DFT results

With RPBE//r2SCAN+rVV10, we obtain for the reaction SiHCl3(g) → SiHCl2* + Cl* (dissociative adsorption) at two bonded surface atoms (bare Ge and bare Ge) on otherwise H-covered Si(110) (1.25 nm² cell) (remark: not checked against measurements) a pre-reaction adsorption energy, negative when bound of 0.23 eV and an energy change on going from the separated reactants to the product of -0.45 eV.

Calculations on the reaction O-H* + Hf(NMe2)4 → O-Hf(NMe2)3* + HNMe2 (Hf(NMe2)4 = tetrakis(dimethylamido)hafnium) on a-HfO2 (6.7 OH/nm²) (1.19 nm² supercell, gas pressure 10 Pa) with transition-state theory on ωB97M-V//r2SCAN+rVV10 (remark: r2SCAN+rVV10 missed its lab check on sticking probabilities; a lower path may exist; includes a rearrangement of the surface; one patch of a glass that a learned potential made; with estimated vibrations) yield a k_B T² d ln k/dT for the reaction from the adsorbed state at 250 °C of 0.18 eV and a decadic logarithm of the rate coefficient in s⁻¹ for reaction out of the adsorbed state at 250 °C of 10.3.

Calculations on the H_i–Fe_Ga complex in wurtzite gallium(III) nitride (No. 186) (charge 0, spin 2, about Cs symmetry, nucleus: Ga with 4 N at 1.93 to 1.96 Å, 2.75 Å from the atom with the most spin, mean of 2 alike) with HSE06 (remark: the isotropic part lacks core polarization) yield a gallium-69 hyperfine parameter along the principal axis of weakest coupling of 3.79 MHz, a ⁶⁹Ga A-tensor eigenvalue of intermediate magnitude of 4.75 MHz and a largest-magnitude principal value of the ⁶⁹Ga hyperfine tensor of 6.25 MHz.

With ωB97M-V//ωB97X-D3(BJ), we obtain for gaseous FeCpH(CO)2⁻ (doublet, anion of: dicarbonyl(cyclopentadienyl)hydridoiron) a relative electronic energy of the quartet state (doublet = 0) of 0.56 eV.